First-principles data

Fe₃Ir in P6₃/mmc, No. 194
functional: MACE-MPA-0 (machine-learned potential)
C44: 37.84 GPa
VRH Poisson's ratio: 0.277
longitudinal sound speed in the polycrystalline material: 3.095 km/s
S-wave velocity of the polycrystalline material: 1.719 km/s
Debye temperature derived from elastic moduli: 245.9 K

Co₂Pt₃Ni₃ in Pm, No. 6
functional: rev-vdW-DF2
near-Fermi-level density of states (DOS, window half-width ≈ 0.2 eV): 1.142 states/eV per atom
spin polarization near the Fermi level: -59.69 %
highest spin magnetic moment among all atomic sites: 1.861 μ_B

NaIn3 in Pm-3m
functional: WC
remark: without LO-TO splitting
ω_max(Γ): 176 cm⁻¹

NiCu₂Mn₂O₆ in R3, No. 146
functional: r2SCAN meta-GGA
remark: doubtful: it includes the strain energy of another functional's geometry
E_form: -1.4 eV atom⁻¹

Ru3Si in Fm-3m
functional: PET-OMat-S (machine-learned potential)
remark: doubtful: the cell is unstable against strain in DFT
C11: 201.9 GPa
C12: 270.6 GPa
C44: 20.20 GPa

MoPt₂ in Immm, No. 71, -2% biaxial strain parallel to (010)
functional: MEAM (force field)
strain energy E_s: 13.08 meV/atom
average of the two in-plane principal stresses (tension taken as positive): -7.245 GPa

PdAu₂In₆ in C2/c, No. 15
functional: PET-OMat-S (machine-learned potential)
S-wave velocity of the polycrystalline material: 1.603 km/s
Debye temperature derived from elastic moduli: 185.4 K

δ-VN, 12 GPa
functional: GGA-PBEsol
near-Fermi-level density of states (DOS, window half-width ≈ 0.2 eV): 0.753 states/eV per atom
average Fermi velocity: 4.787 10⁵ m/s